DFT results

a-InGaZnO4 (cooling rate 270 K/ps), In atom (bonded to 5 O; 2.57 Å from the defect) at an O vacancy (charge +2; the missing O was bonded to 2 In and 1 Zn; nearest metals Zn at 2.0 Å, In at 2.5 Å, In at 2.6 Å, Zn at 2.8 Å and Zn at 3.0 Å) by HSE06 on r²SCAN geometries (remark: such values missed their lab check, which had only other elements; a learned potential made the glass; includes a lasting rearrangement of the glass) => ¹¹⁵In quadrupole coupling C_Q (eQV_zz/h) -372 MHz
splitting of adsorbed HN(CH3)2 into adsorbed N(CH3)2 and one hydrogen adatom on the nitrogen-terminated (10-11) plane of epsilon-phase TaN by optB88-vdW//rev-vdW-DF2 (remark: the same calculation in rev-vdW-DF2 missed its lab check) => reaction barrier measured from the adsorbed reactant 0.86 eV, E_TS relative to the gas-phase reactant -1.14 eV
hydroxylated (010) face of beta-Ga2O3 bearing 5.8 terminal and 5.8 bridging OH groups per square nanometer, surface O atom (bonded to H and 2 Ga; donating an H bond to O; 1.7 Å below the surface's top heavy atom; one of 8 alike) by r²SCAN ΔSCF on r²SCAN+rVV10 geometries (remark: its lab check passed, but had no case like this) => O 1s binding energy (referenced to the vacuum level, calibrated to one measured line) 536.92 eV, O 1s relative binding energy (substrate line set to zero) 1.18 eV, initial-state O 1s chemical shift referenced to the substrate signal 0.49 eV, final-state (screening) contribution to the O 1s binding energy shift from the substrate line 0.69 eV
scission of surface-bound RuCl2(CO) into surface-bound RuCl2 and CO on Ru(0001) by optB88-vdW//rev-vdW-DF2 (remark: the same calculation in rev-vdW-DF2 missed its lab check) => reaction barrier measured from the adsorbed reactant 0.10 eV
third transition state in the aqueous cleavage of the Si-Cl bond of SiCl3-Cl by water (helped by HF), 3 further explicit waters, etchant at 1 mol/L, associative path; at this point: Si-F breaks and 2 H transfers by ωB97M-V/SMD//B3LYP-D4 => Si-Cl WBO (bond to leaving group) 0.72, IAO-derived charge of the silicon center 1.28 e, IAO atomic charge on the departing Cl atom -0.42 e
reaction CH2CH* → CH2* + CH* on Si/Ti-terminated C54-TiSi2(131) (axes a < b < c) by optB88-vdW//rev-vdW-DF2 (remark: the same calculation in rev-vdW-DF2 missed its lab check) => reaction barrier measured from the adsorbed reactant 1.26 eV
the gas-phase dissociative ionization e⁻ + Si(iPr)F2 → Si(iPr)F + F⁺ + 2 e⁻ by ωB97M-V//ωB97X-D3(BJ) (remark: not checked against measurements) => minimum energy thermochemically required for the reaction at 0 K 22.50 eV
bare Mo(110), C atom (bonded to 3 C and Ru; one of 2 alike) of intact adsorbed tricarbonyl(2,3-dimethylbutadiene)ruthenium, coverage 0.89 per nm² by RPBE ΔSCF on r²SCAN+rVV10 geometries (remark: its lab check passed, but had no case like this; at best metastable, as a reacted form is lower; a charge-transfer final state, so the main line may lie higher) => BE(C 1s) relative to the Fermi edge with single-line experimental calibration 284.92 eV
gas-phase F/N(CH3)2 exchange between TiF4 and Al(N(CH3)2)3 yielding Ti(N(CH3)2)F3 and Al(N(CH3)2)2F by ωB97X-D3(BJ) => Ti–F bond distance (reacting bond, first reactant) 1.74 Å, Ti-F Mayer BO (reacting bond, reactant 1) 0.98, Hirshfeld charge q_Ti in reactant 1 0.84 e, Al–N interatomic distance for the bond undergoing reaction in the second reactant 1.78 Å, Mayer bond index for the Al-N bond that reacts in the second reactant 1.11, Hirshfeld charge on Al in the second reactant 0.58 e
H-terminated Si(001)-(2×1) except at the reaction site, reaction SiHCl3(g) → SiHCl2* + Cl* (dissociative adsorption; SiHCl2 goes to the P atom and Cl to the Si atom) at the two atoms of one dimer (bare Si and bare P), 2.36 nm² cell by HSE06-D3(BJ)//r²SCAN+rVV10 (remark: r2SCAN+rVV10 missed its lab check on barriers; the saddle covers only part of the step) => activation energy from the adsorbed state 0.53 eV, relative energy of the transition state (zero = separated reactants) -0.02 eV, ΔE‡_overall, largest rise from any state to a subsequent one 0.53 eV
otherwise H-covered Si(001)-2×1, band of the Ge-H stretch of GeH2 bonded to two Si (the higher in wavenumber of 2 such; one mode per cell) at the reacting site before the step Cl* + H* → HCl(g) (with both atoms from the first of two neighbouring top atoms that aren't dimerised (SiH-Cl and GeH-H); each site atom also has an outer H), 2.4 nm² cell by rev-vdW-DF2 (remark: not checked against measurements) => IR intensity per cell with the field normal to the surface 4.9 km/mol
bare RuAl(110) surface, F atom (in C4F3; bonded to C; F-C 1.34 Å) of reacted hexafluorobutadiene (split into 3 × F (on Al and Ru) and C4F3 (on Al and Ru)), coverage 1.00 per nm² by r²SCAN+rVV10 (remark: other products may be lower) => vertical position with respect to the top non-H surface atom prior to adsorption 3.3 Å
uncharged 180° domain wall in an SnS-type monolayer of SnSe, at +4% strain along the armchair axis with the other axis held, started on a row with an upper metal, two walls per 6 cells by r²SCAN+rVV10 (remark: not checked against measurements; the wall may be at a saddle, and functionals differ widely) => domain wall energy (negative if stripe domains are favored) 74.46 meV/Å, maximum polar displacement between domain walls normalized to the single-domain value 0.99
3rd TS for Si-Sn cleavage with HF2⁻(aq) as the etching species and the Si(OH)3-SnH3 cluster standing in for SiGeSn, 3 further explicit waters, etchant at 1 mol/L, associative path; at this point: H transfer by ωB97M-V/SMD//B3LYP-D4 => IAO-derived charge of the silicon center 1.99 e, IAO atomic charge on the departing Sn atom 0.12 e
a 4-atom Ir cluster on α-cristobalite SiO2(101) with 4.9 F per nm², unreacted with the surface by r²SCAN+rVV10 (remark: this method missed its lab check; rests on an intact structure that is metastable against reacting with the surface; the flat form isn't level) => energy of the heaped or upright form less the flat-lying form -1.40 eV
gas-phase reaction MoOF4 + Si(OOH)(OSiH3)3 → Mo(OOSi(OSiH3)3)(OH)F4, second reactant: a molecular model of a hydroperoxide; surface modeled: silica by r²SCAN-D4//ωB97X-D3(BJ) (remark: not checked against measurements; another of the model's groups binds in the highest saddle, which may lie too low) => enthalpy barrier at 298 K with respect to the free reactants on the singlet potential energy surface 48.4 kJ/mol
clean Cu(111), reaction Hf(NEtMe)4 → C12H31HfN4* + H* (by C-H scission; Hf(NEtMe)4 = tetrakis(ethylmethylamido)hafnium) at a full inhibitor layer of acetic acid (bound by AcOH → C2H3O2* + ½ H2; 6.7 per nm²), 1.48 nm² cell, gas at 10 Pa by transition-state theory on r²SCAN+rVV10 (remark: not checked against measurements; a product has no bond to the surface, and might desorb; the inhibitors move aside, over an unknown barrier; with estimated vibrations) => log10(k_rev/s⁻¹) at 250 °C 6.4
monoclinic HfO2 (P21/c), interstitial Au, net spin 1 μB at charge +2 and 0 μB at charge +1 by DFT-r2SCAN (remark: one charge is never the lowest (negative U); one vibration describes it poorly; such values missed their lab check) => S_HR in charge state +2, from the geometry of charge state +1 110, effective phonon energy ħΩ in charge state +2, along the +2/+1 configuration coordinate 12 meV, S_HR in charge state +1, from the geometry of charge state +2 120, effective phonon energy ħΩ in charge state +1, along the +2/+1 configuration coordinate 12 meV, emission FWHM at 0 K for electron capture in charge state +2 0.38 eV
paolovite (Pd2Sn), r2SCAN structure, axes b < a < c by HSE06 + Boltzmann transport with a constant mean free path (remark: not checked against measurements) => transverse Lorentz-force magnetoresistance Δρ/ρ (mean over three axes, B × MFP = 100 T nm) 2.0 %, transverse Lorentz-force magnetoresistance Δρ/ρ (mean over three axes, B × MFP = 1000 T nm) 37 %, longitudinal orbital MR (three-axis average, field × mean free path = 100 T nm) 1.5 %, longitudinal orbital MR (three-axis average, field × mean free path = 1000 T nm) 25 %
amorphous multicomponent oxide with In, Ga and Zn cations in a mole ratio of 4:1:1, O atom (bonded to 4 In; 3.39 Å from the defect) at an O vacancy holding one H (charge +1; as H on metal; the missing O was bonded to 1 In and 2 Ga; nearest metals Ga at 1.8 Å, In at 2.3 Å, Ga at 2.7 Å, In at 3.6 Å and In at 3.6 Å) by DFT-r2SCAN (remark: not checked against measurements; a learned potential made the glass; without the cell's charged background, about 0.2 eV higher per unit of positive charge; with the core hole its sign may differ) => initial-state ΔBE(O 1s) vs. the O mean in the defect-free film 0.24 eV, initial-state chemical shift of the O 1s XPS binding energy from the same atom's defect-free value 0.06 eV
a shorted capacitor of wurtzite AlN (0001) between Cu(111) electrodes, 8 cation planes thick, fcc Cu strained to fit the film, abrupt single-domain model by PBEsol on r²SCAN+rVV10 geometries (remark: the same calculation in HSE06 missed its lab check) => conduction-band offset from the electrode Fermi level (P away from the interface) 2.69 eV, electron Schottky barrier height with polarization pointing toward the interface 2.32 eV, hole barrier height for polarization directed away from the interface 1.52 eV, E_F − E_V at the interface that the polarisation points towards 1.89 eV
AlCl3 adsorbed on the Al/Sc-terminated Al3Sc(111) surface by rev-vdW-DF2 => shortest bond between an Al atom of the adsorbate and an Al atom of the surface 2.62 Å, shortest adsorbate-to-substrate Al–Sc bond distance 3.14 Å, shortest adsorbate-to-substrate Cl–Sc bond distance 2.65 Å, shortest adsorbate-to-substrate Cl–Al bond distance 2.84 Å, longest Al–Cl bond in the adsorbed species 2.35 Å
ZrF4 (β polymorph), (-111) surface, reaction ZrBr3* + F* → Zr vacancy + ZrFBr3(g) at a top Zr atom (originally bonded to 6 F), 1.80 nm² cell by HSE06-D3(BJ)//r²SCAN+rVV10 (remark: not checked against measurements; a state may be metastable) => desorption energy of the etching product 1.90 eV
amorphous Si3N4 with 4.3 NH2 and 4.3 NH per nm², carrying the product of Ru(chd)(CO)3 → Ru(chd)(CO)2* + CO, reaction Ru(chd)(CO)2* + H2 → Ru(chd)(CO)2(H2) (which leaves the surface), 1.16 nm² cell, gas at 10 Pa by transition-state theory on r²SCAN+rVV10 (remark: not checked against measurements; its edge-sharing tetrahedra may be unusually reactive; one patch of a glass that a learned potential made; the slab has a lower form) => log10 of the net rate per site in s⁻¹ at 150 °C, for this reaction in the absence of competing ones -4.3, log10 of the net rate per site in s⁻¹ at 250 °C, for this reaction in the absence of competing ones -2.7, log10 of the net rate per site in s⁻¹ at 350 °C, for this reaction in the absence of competing ones -1.5, log10 of the net rate per site in s⁻¹ at 450 °C, for this reaction in the absence of competing ones -0.7